{"compound": "In5S8", "space_group": "F-43m", "method": "r²SCAN", "volume [Å³ per atom]": 23.9}
{"compound": "ScMnBe", "space_group": "P4122, #91", "method": "r²SCAN", "largest atomic moment [μB]": 3.36, "magnetisation [T]": 0.00, "size of the spin polarisation at Fermi level [%]": 0.0, "lead of parallel spins over the best other order [meV per magnetic atom]": -205.5}
{"compound": "NiSb2Si2O10", "space_group": "P21/c", "method": "r²SCAN+U", "density [g/cm³]": 4.77}
{"compound": "KTlTeCl6", "space_group": "P312", "method": "r²SCAN+rVV10", "density [g/cm³]": 3.24, "energy above competing phases [meV/atom]": 68, "cohesive energy [eV/atom]": 2.73}
{"compound": "Tl2SeCl2F4", "space_group": "I4/mmm, #139", "method": "r²SCAN+rVV10", "density [g/cm³]": 4.92, "energy above competing phases [meV/atom]": 75, "cohesive energy [eV/atom]": 3.01}
{"compound": "URu2Si2", "space_group": "I4/mmm, #139", "system": "no spin", "method": "r²SCAN", "formation energy [eV per atom]": -0.70}
{"compound": "Mn2Mo3O9F4", "space_group": "P1, #1", "method": "r²SCAN+U", "computed band gap [eV]": 0.11}
{"compound": "NaLiThN2", "space_group": "P-3m1, #164", "method": "DD-r²SCANH with spin-orbit coupling", "computed band gap [eV]": 3.52}
{"compound": "Ba3Cu2Mn4S8", "space_group": "C2/m, #12", "method": "r²SCAN", "volume [Å³ per atom]": 23.3}
{"compound": "Y2CuGe6", "space_group": "Amm2", "method": "r²SCAN", "magnetic moment [μB per atom]": 0.00}
{"compound": "ScOs2O6", "space_group": "P21/m, #11", "method": "r²SCAN", "computed band gap [eV]": 0.00}
{"compound": "VSBr", "space_group": "Pmmn, #59", "method": "r²SCAN", "density [g/cm³]": 3.81, "cohesive energy [eV/atom]": 4.15}